Simulation summary

compound  space group  method  distance from scandium to the closest atom in its first coordination shell [Å]  maximum first-shell bond length around scandium [Å]
monoclinic In1 N8 Sc7  P2/m  GGA-PBE  2.215  2.287
YSc2AlN4  P2/m  GGA-PBEsol  2.197  2.311
monoclinic In1 O7 Sc1 Si2  C2  GGA-PBEsol  2.079  2.163
monoclinic In1 N4 Sc3  C2/m  GGA-PBEsol  2.198  2.284
monoclinic Ga3 O6 Sc1  Cm  GGA-PBEsol  1.974  2.325
Sr2ScTaO6  C2/c  GGA-PBEsol  2.080  2.085
monoclinic Al3 Ga2 N7 Sc2  Cm  GGA-PBEsol  2.117  2.227
monoclinic In1 N6 Sc2 Y3  Pm  GGA-PBEsol  2.235  2.373
monoclinic Al1 O8 Sc1 Ta2  P2  GGA-PBEsol  2.038  2.137
monoclinic In1 N3 Sc1 Y1  C2/m  r²SCAN  2.249  2.369
monoclinic Au2 O3 Sc2 Se3  C2  GGA-PBEsol  1.945  1.945
monoclinic Al1 N8 Sc6 Y1  C2/m  GGA-PBE  2.176  2.314
monoclinic La4 Lu1 Sc3 Si4  C2/m  GGA-PBEsol  2.862  3.049
YSc2InN4  Cm  GGA-PBEsol  2.213  2.371